Calculations on V2GaS4 (I41/amd) (+1% uniaxial strain along [110]) with r²SCAN yield a theoretical E_gap of 0.00 eV. With GW (G₀W₀@r2SCAN), we obtain for MgHg4Zn3Se8 (P3m1, No. 156) a theoretical E_gap of 0.69 eV. With GGA-PBEsol, we obtain for SnSiGeO6 (P1, No. 1) ((010) plane strained biaxially by +2.4%, remaining dimensions unchanged) a theoretical E_gap of 2.93 eV. With rVV10, we obtain for C6H4S4 (P21/c, No. 14) (under 1.5 GPa) a theoretical E_gap of 1.08 eV. With GFN1-xTB (tight binding), we obtain for Zr3S3Se2Te (Cm) (-4.5% biaxial strain in the (001) plane) a theoretical E_gap of 0.00 eV. Calculations on NbVF6 (Fm-3m, No. 225) with GGA-PBEsol (remark: not the ground state) yield a theoretical E_gap of 0.00 eV. Calculations on ZrNbSiGe (Pmmm) (+1% biaxial strain in the (100) plane, other dimensions held) with GGA-PBEsol yield a theoretical E_gap of 0.00 eV. With CAM-B3LYP, we obtain for hexagonal delafossite ScCuO2 ([11-20], [1-100] shear strain component = +4.5%) a theoretical E_gap of 6.77 eV. As measured, unstrained ScCuO2 (phase not stated) has an optical gap of 3.3 eV. Calculations on In2Al2PAs3 (Cmm2, No. 35) ((001) plane strained biaxially by +3%) with HSE03 yield a theoretical E_gap of 1.43 eV. With GGA-PBEsol, we obtain for Hg3Be5S7Se (P3m1, No. 156) a theoretical E_gap of 0.35 eV. Calculations on BeCaO2 (I-42d, No. 122) with DD-r2SCANH yield a theoretical E_gap of 8.15 eV. Calculations on Ti2SnPtS8 (P2/m, No. 10) with r2SCAN+D3(BJ) (remark: doubtful: the gap is so narrow that the bands may be crossed or inverted) yield a theoretical E_gap of 0.09 eV. With r2SCAN+D3(BJ), we obtain for CsCuAs (C2/m, No. 12) a theoretical E_gap of 0.00 eV. Calculations on Rb2TlScCl6 (P4/mmm, No. 123) with TPSS yield a theoretical E_gap of 0.00 eV. Calculations on HfZrMoO6 (Cm, No. 8) with GGA-PBEsol yield a theoretical E_gap of 0.00 eV. Calculations on La4GeAsTe2 (P2/m, No. 10) ((010) plane strained biaxially by +1%, remaining dimensions unchanged) with GGA-PBEsol yield a theoretical E_gap of 0.00 eV. Calculations on CaAu2GeS2Se2 (C2) (+2.4% biaxial strain in the (100) plane) with DFT-LDA yield a theoretical E_gap of 0.87 eV. With HSE, we obtain for Sr2AgBi (P4/mmm, No. 123) (relaxed from P4/mmm polymorph 2) a theoretical E_gap of 0.00 eV. Calculations on Pt2S2SeTe (P21/m) with rSCAN (remark: doubtful: the gap is so narrow that the bands may be crossed or inverted) yield a theoretical E_gap of 0.09 eV. Calculations on Mg5Pd4Pt (P4/mmm) (+2.25% shear strain between [100] and [001]) with mBEEF yield a theoretical E_gap of 0.00 eV. Calculations on AlB2-type YB2 (P6/mmm, No. 191) with AM05 yield a theoretical E_gap of 0.00 eV. Experiment gives it a band gap of 0 eV (metallic, no gap). Calculations on AlYAu2 (Fm-3m, No. 225) with r²SCAN yield a theoretical E_gap of 0.00 eV. With DFT-LDA, we obtain for LuGa2Al2 (I4/mmm, No. 139) a theoretical E_gap of 0.00 eV. With LAK, we obtain for GaAl2B2P4N (Imm2, No. 44) a theoretical E_gap of 1.02 eV.